{"compound": "Sc4GaGeN2", "space_group": "P-6m2", "method": "DFT (r2SCAN)", "L* value": 77, "a* (CIELAB colour)": 0.00, "b* coordinate in CIELAB colour space": 5, "colour coordinate C* (CIELAB)": 5}
{"compound": "HfZr2TiN", "space_group": "P4/mmm", "method": "DFT (r2SCAN)", "L* value": 75, "a* (CIELAB colour)": 1, "b* coordinate in CIELAB colour space": 3, "colour coordinate C* (CIELAB)": 3}